Simulation summary

We ran PBE on Ti2CSn (P6_3/mmc) (fixed Hf2CSn cell) and found that its mean distance to the closest neighbouring atom is 2.456 angstrom and its ⟨d⟩ from the Ti site to its 3 NNs is 2.212 angstrom.
When Hf2ZrSe6 (P-3m1) ((0001) in-plane biaxial strain of +2.4%, no out-of-plane cell relaxation) is calculated with PBE+D3(BJ), the mean distance to the closest neighbouring atom is 2.693 angstrom, the d_min(Hf–first shell) is 2.688 angstrom and the d_max from Hf to its first coordination shell is 2.688 angstrom.
When manganese niobate (MnNb2O6) (P4_2/mnm) (uniaxially strained by +1.6% along [110], zero transverse strain) is calculated with PBEsol, the mean distance to the closest neighbouring atom is 2.005 angstrom, the d_min(O–first shell) is 1.986 angstrom and the d_max from O to its first coordination shell is 2.156 angstrom.
When ordered MoS0.5SeTe0.5 (P3m1) ((0001) in-plane biaxial strain of +1.5%, no out-of-plane cell relaxation) is calculated with PBE+D3(BJ), the mean distance to the closest neighbouring atom is 2.532 angstrom, the d_min(Te–first shell) is 2.715 angstrom and the d_max from Te to its first coordination shell is 2.715 angstrom.
When a 2D sheet of ZrTaSe4 (+3.2% in-plane biaxial strain) is calculated with PBE, the mean distance to the closest neighbouring atom is 2.652 angstrom, the distance between the outermost atomic planes is 3.184 angstrom, the d_min(Ta–first shell) is 2.632 angstrom and the d_max from Ta to its first coordination shell is 2.650 angstrom.
We ran PBE on lithium scandium tetrafluoride (LiScF4) (R-3m) (shear strain of +4.5% between the [0001] and [1-100] directions) and found that its mean distance to the closest neighbouring atom is 2.110 angstrom, its d_min(F–first shell) is 1.990 angstrom and its d_max from F to its first coordination shell is 2.619 angstrom.
We ran PBE on MnNiCl4 (Cmmm) (+2.25% shear strain between [001] and [010]) and found that its mean distance to the closest neighbouring atom is 2.426 angstrom, its d_min(Mn–first shell) is 2.453 angstrom and its d_max from Mn to its first coordination shell is 2.547 angstrom.
We ran PBE+D3(BJ) on MoReTe4 (Cm) (+2.25% shear strain between [010] and [100]) and found that its mean distance to the closest neighbouring atom is 2.683 angstrom, its d_min(Re–first shell) is 2.650 angstrom and its d_max from Re to its first coordination shell is 3.392 angstrom.
We ran PBE on ordered NiGe0.625Si0.375 (Pm) (shear strain of +1.5% between the [100] and [010] directions) and found that its mean distance to the closest neighbouring atom is 2.327 angstrom, its d_min(Ge–first shell) is 2.346 angstrom and its d_max from Ge to its first coordination shell is 2.838 angstrom.
We ran PBE on a 2D sheet of Pt3S3Te2Se (+2% in-plane biaxial strain) and found that its mean distance to the closest neighbouring atom is 2.522 angstrom, its distance between the outermost atomic planes is 2.575 angstrom, its d_min(S–first shell) is 2.487 angstrom and its d_max from S to its first coordination shell is 2.503 angstrom.
We ran PBE on Ge (P43212) (+1.5% uniaxial strain along [110], other dimensions held) and found that its mean distance to the closest neighbouring atom is 2.530 angstrom, its d_min(Ge–first shell) is 2.529 angstrom and its d_max from Ge to its first coordination shell is 2.561 angstrom.
We ran PBEsol on phi-AgIn2 ((100) in-plane biaxial strain of +3.6%, no out-of-plane cell relaxation) and found that its mean distance to the closest neighbouring atom is 2.954 angstrom, its d_min(In–first shell) is 2.984 angstrom and its d_max from In to its first coordination shell is 3.761 angstrom.
We ran PBEsol on a 2D sheet of W3S5Te (+0.75% in-plane biaxial strain) and found that its mean distance to the closest neighbouring atom is 2.434 angstrom, its distance between the outermost atomic planes is 3.536 angstrom, its d_min(W–first shell) is 2.392 angstrom and its d_max from W to its first coordination shell is 2.709 angstrom.
We ran PBEsol on Ag9CuIn2Sn4 (Cm) (+3% uniaxial strain along [100], other dimensions held) and found that its mean distance to the closest neighbouring atom is 2.861 angstrom, its d_min(Cu–first shell) is 2.775 angstrom and its d_max from Cu to its first coordination shell is 3.461 angstrom.
When SnGe4STe4 (R3m) (+2.4% biaxial strain in the (0001) plane, other dimensions held) is calculated with rev-vdW-DF2, the mean distance to the closest neighbouring atom is 2.861 angstrom, the d_min(Te–first shell) is 2.879 angstrom and the d_max from Te to its first coordination shell is 3.273 angstrom.
We ran PBEsol on ordered In0.5Ga0.5N (P3m1) ((10-10) in-plane biaxial strain of +2%, no out-of-plane cell relaxation) and found that its mean distance to the closest neighbouring atom is 2.017 angstrom, its d_min(N–first shell) is 1.951 angstrom and its d_max from N to its first coordination shell is 2.209 angstrom.
When HfZr2CN2 (Imm2) (shear strain of +3.6% between the [001] and [100] directions) is calculated with PBE, the mean distance to the closest neighbouring atom is 2.259 angstrom, the d_min(Hf–first shell) is 2.245 angstrom and the d_max from Hf to its first coordination shell is 2.361 angstrom.
We ran PBE on TlH2F (P4/mmm) (fixed InH2F cell) and found that its mean distance to the closest neighbouring atom is 1.966 angstrom and its ⟨d⟩ from the Tl site to its 4 NNs is 1.897 angstrom.
When ordered PbZr0.5Ti0.5O3 (I4mm) ((100) in-plane biaxial strain of +2%, no out-of-plane cell relaxation) is calculated with PBEsol, the mean distance to the closest neighbouring atom is 2.053 angstrom, the d_min(Ti–first shell) is 1.807 angstrom and the d_max from Ti to its first coordination shell is 2.274 angstrom.
When ordered HgTe0.25Se0.25S0.5 (Cm) (fixed Cd4TeSeS2 cell) is calculated with r2SCAN, the mean distance to the closest neighbouring atom is 2.598 angstrom and the ⟨d⟩ from the Hg site to its 4 NNs is 2.660 angstrom.
We ran PBEsol on a sheet of Ge2SbAlS5 (-1.6% biaxial strain in its plane) and found that its mean distance to the closest neighbouring atom is 2.559 angstrom, its distance between the outermost atomic planes is 12.44 angstrom, its d_min(S–first shell) is 2.356 angstrom and its d_max from S to its first coordination shell is 2.845 angstrom.
We ran PBEsol on HfZrTi4N6 (C2) (shear strain of +2.25% between the [001] and [010] directions) and found that its mean distance to the closest neighbouring atom is 2.115 angstrom, its d_min(N–first shell) is 2.079 angstrom and its d_max from N to its first coordination shell is 2.241 angstrom.
We ran r2SCAN on SnCd2SeTe2 (P-3m1) (fixed SnGe2SeTe2 cell) and found that its mean distance to the closest neighbouring atom is 2.960 angstrom and its ⟨d⟩ from the Cd site to its 6 NNs is 2.947 angstrom.
We ran PBEsol on ordered Cd0.5Zn0.5Se (R3m) ((0001) in-plane biaxial strain of +3%, no out-of-plane cell relaxation) and found that its mean distance to the closest neighbouring atom is 2.531 angstrom, its d_min(Zn–first shell) is 2.461 angstrom and its d_max from Zn to its first coordination shell is 2.560 angstrom.